Simulation summary

RuPd2NiGe2 (P-4m2)
functional: GAM
E_form: -0.33 eV atom⁻¹

HfTe (P6_3mc)
functional: DFT-LDA
E_form: -0.23 eV atom⁻¹

WMoAl10 (P312)
functional: SG4
E_form: -0.20 eV atom⁻¹

RhSbSe (P2_13)
functional: SevenNet-l3i5+D3(BJ) (machine-learned potential)
E_form: -0.61 eV atom⁻¹

In3Al3P5As (P3m1)
functional: r²SCAN
E_form: -0.51 eV atom⁻¹

HfTa2Al4 (I4/mmm)
functional: HSE
E_form: -0.39 eV atom⁻¹

Pd5PtCu2 (I4/mmm)
functional: PET-OMat-S (machine-learned potential)
E_form: -0.09 eV atom⁻¹

Ru2B (Pnnm)
functional: HSE
E_form: -0.04 eV atom⁻¹